Calculated properties

Formula; Case; Theory; Remark; Result
Si at the (10-12)[1-210] symmetric tilt grain boundary in hcp Ru; substituting for Ru, 1.46 solute atoms per nm²; LAK + Landauer transport; "the same calculation in r2SCAN missed its lab check on pure metals' clean boundaries; may not be converged"; "solute-induced increase in specific grain boundary resistance 0.006 fΩ m²; Sharvin-corrected specific resistance 0.556 fΩ m²; R̄ 49.3 %; Landauer G/A 0.8865 ×10¹⁵ S/m²"
a (100) superlattice of rutile TiO2 and SiO2; 1 and 1 cation planes in turn, stress-free, space group Cmmm, the ideal rutile cell's axes, single domain at 0 K and fixed strain; LDA; "the same calculation in r2SCAN+rVV10 missed its lab check; undoped rutile TiO2 comes out much too soft"; "finite-field dielectric constant along the stacking direction between ±1 MV/cm 25.0; change in cross-plane polarization from 0 to 1 MV/cm 2.13 μC cm⁻²; stored energy density at an out-of-plane field of 1 MV/cm 1.06 J/cm³"